crystal  case  method  remark  ⟨q_Bader⟩ before modification, surface Si sites taking up 1 added Br [e]  ⟨q_Bader⟩ after modification, surface Si coordinated by 1 added Br [e]  mean interatomic distance, prior to modification, along the Si–Ti back bonds that stay intact, for surface Si binding 1 added Br [angstrom]  mean bond distance from surface Si carrying 1 added Br to its back-bonded Ti neighbors, intact bonds, after modification [angstrom]
rearranged form of bare C54-TiSi₂(001), after adsorbing 15.3 Br per nm²  1.57 nm² cell  r²SCAN+rVV10  a lower structure may exist; a rebuilt layer, which a real surface needn't reach; r2SCAN+rVV10's magnetism here may be an artefact  -0.47  -0.16  2.558  2.570